{"formula": "zincblende GaAs", "sg": "F-43m, no. 216", "case": "vacancy-As pair (VGa–AsGa), total magnetic moment 1 μB for q = 0 and 0 μB for q = -1", "xc": "DFT-r2SCAN", "remark": "depends on the cell's size; such values missed their lab check", "Franck–Condon relaxation energy in charge state 0 after a vertical transition from charge state -1 [eV]": 0.07, "Huang-Rhys parameter for charge state 0, from the relaxed geometry of charge state -1": 5.2, "ħΩ (charge 0, 0/-1 configuration coordinate) [meV]": 12, "Franck–Condon relaxation energy in charge state -1 after a vertical transition from charge state 0 [eV]": 0.09, "Huang-Rhys parameter for charge state -1, from the relaxed geometry of charge state 0": 6.2, "ħΩ (charge -1, 0/-1 configuration coordinate) [meV]": 14}
{"formula": "MgO", "sg": "Fm-3m", "case": "Ni on Mg's site, net spin 1 μB at charge +1 and 2 μB at charge 0", "xc": "DFT-HSE06", "remark": "such values missed their lab check", "Franck–Condon relaxation energy in charge state +1 after a vertical transition from charge state 0 [eV]": 1.28, "Huang-Rhys parameter for charge state +1, from the relaxed geometry of charge state 0": 19, "ħΩ (charge +1, +1/0 configuration coordinate) [meV]": 61, "Franck–Condon relaxation energy in charge state 0 after a vertical transition from charge state +1 [eV]": 1.56, "Huang-Rhys parameter for charge state 0, from the relaxed geometry of charge state +1": 23, "ħΩ (charge 0, +1/0 configuration coordinate) [meV]": 62}
{"formula": "4H-SiC", "sg": "P6_3mc, no. 186", "case": "N-N pair (N_i–N_C), C(k) site, total magnetization 0 μ_B (q = +2) and 1 μ_B (q = +1)", "xc": "DFT-r2SCAN", "remark": "the pair isn't bound at some charges; such values missed their lab check", "Franck–Condon relaxation energy in charge state +2 after a vertical transition from charge state +1 [eV]": 0.40, "Huang-Rhys parameter for charge state +2, from the relaxed geometry of charge state +1": 5.5, "ħΩ (charge +2, +2/+1 configuration coordinate) [meV]": 66, "Franck–Condon relaxation energy in charge state +1 after a vertical transition from charge state +2 [eV]": 0.44, "Huang-Rhys parameter for charge state +1, from the relaxed geometry of charge state +2": 5.7, "ħΩ (charge +1, +2/+1 configuration coordinate) [meV]": 71}
{"formula": "wurtzite GaN", "sg": "P6_3mc, no. 186", "case": "S-Mn pair (SN–MnGa), total magnetic moment 3 μB for q = +2 and 4 μB for q = +1", "xc": "HISS", "remark": "the pair isn't bound at some charges; such values missed their lab check", "Franck–Condon relaxation energy in charge state +2 after a vertical transition from charge state +1 [eV]": 0.52, "Huang-Rhys parameter for charge state +2, from the relaxed geometry of charge state +1": 11, "ħΩ (charge +2, +2/+1 configuration coordinate) [meV]": 39, "Franck–Condon relaxation energy in charge state +1 after a vertical transition from charge state +2 [eV]": 0.60, "Huang-Rhys parameter for charge state +1, from the relaxed geometry of charge state +2": 13, "ħΩ (charge +1, +2/+1 configuration coordinate) [meV]": 42}
{"formula": "beta-Si3N4", "case": "O-Al pair (ON–AlSi), N site, CN = 3 (Si), d_avg = 1.73 Å, M = 0 μB (q = 0), 1 μB (q = -1)", "xc": "HISS", "remark": "one charge is never the lowest (negative U); from an extrapolated curve; such values missed their lab check", "Franck–Condon relaxation energy in charge state -1 after a vertical transition from charge state 0 [eV]": 2.41}
{"formula": "wurtzite AlN", "case": "W substitutional on Al (WAl), total magnetic moment 2 μB for q = +1 and 3 μB for q = 0", "xc": "DD-r2SCAN", "remark": "the spin is unsure; such values missed their lab check", "Franck–Condon relaxation energy in charge state +1 after a vertical transition from charge state 0 [eV]": 1.20, "Huang-Rhys parameter for charge state +1, from the relaxed geometry of charge state 0": 41, "ħΩ (charge +1, +1/0 configuration coordinate) [meV]": 26, "Franck–Condon relaxation energy in charge state 0 after a vertical transition from charge state +1 [eV]": 0.86, "Huang-Rhys parameter for charge state 0, from the relaxed geometry of charge state +1": 31, "ħΩ (charge 0, +1/0 configuration coordinate) [meV]": 23}
{"formula": "rutile SnO2", "case": "P substitutional on O (PO), total magnetic moment 0 μB for q = +7 and 1 μB for q = +6, metastable configuration at q = +6", "xc": "DFT-HSE06", "remark": "it has rearranged away from the named sites; one charge is never the lowest (negative U); an unsure charge correction; from an extrapolated curve; such values missed their lab check", "Franck–Condon relaxation energy in charge state +6 after a vertical transition from charge state +7 [eV]": 0.61, "Huang-Rhys parameter for charge state +6, from the relaxed geometry of charge state +7": 23}
{"formula": "α-quartz SiO2", "sg": "P3221", "case": "N on O's site next to interstitial Li, net spin 1 μB at charge -1 and 0 μB at charge -2, in a metastable form at charge -1", "xc": "DFT-r2SCAN", "remark": "one charge is never the lowest (negative U); the pair isn't bound at some charges; from an extrapolated curve; such values missed their lab check", "Franck–Condon relaxation energy in charge state -2 after a vertical transition from charge state -1 [eV]": 4.18}
{"formula": "Si-I", "case": "Si-Bi pair (Si_i–Bi_Si), total magnetic moment 1 μB for q = +2 and 0 μB for q = +1, metastable configuration at q = +2", "xc": "DD-r2SCAN", "remark": "one charge is never the lowest (negative U); the pair isn't bound at some charges; such values missed their lab check", "Franck–Condon relaxation energy in charge state +2 after a vertical transition from charge state +1 [eV]": 0.53, "Franck–Condon relaxation energy in charge state +1 after a vertical transition from charge state +2 [eV]": 0.23}
{"formula": "monoclinic HfO2", "case": "vacancy-Al pair (VO–AlHf), O site, CN = 4 (Hf), d_avg = 2.20 Å, M = 0 μB (q = -1), 1 μB (q = -2)", "xc": "DD-r2SCAN", "remark": "the pair isn't bound at some charges; such values missed their lab check", "Franck–Condon relaxation energy in charge state -1 after a vertical transition from charge state -2 [eV]": 0.93, "Huang-Rhys parameter for charge state -1, from the relaxed geometry of charge state -2": 25, "ħΩ (charge -1, -1/-2 configuration coordinate) [meV]": 29, "ħΩ (charge -2, -1/-2 configuration coordinate) [meV]": 28}
{"formula": "ZrHfO4", "sg": "Pc, no. 7", "case": "H-F pair (H_i–F_O), at an O site coordinated by 1 Hf and 2 Zr (mean distance 2.11 Å), magnetic moment 1 μB in charge state -1 and 0 μB in charge state -2", "xc": "DFT-r2SCAN", "remark": "one charge is never the lowest (negative U); from an extrapolated curve; such values missed their lab check", "Franck–Condon relaxation energy in charge state -2 after a vertical transition from charge state -1 [eV]": 1.97}
{"formula": "monoclinic ZrO2", "sg": "P21/c", "case": "Be on Zr's site, net spin 0 μB at charge 0 and 1 μB at charge -1, in a metastable form at charge -1", "xc": "DD-r2SCAN", "remark": "it has rearranged away from the named sites; the same atoms are lower as another defect; one charge is never the lowest (negative U); from an extrapolated curve; such values missed their lab check", "Franck–Condon relaxation energy in charge state 0 after a vertical transition from charge state -1 [eV]": 3.12, "Franck–Condon relaxation energy in charge state -1 after a vertical transition from charge state 0 [eV]": 4.18}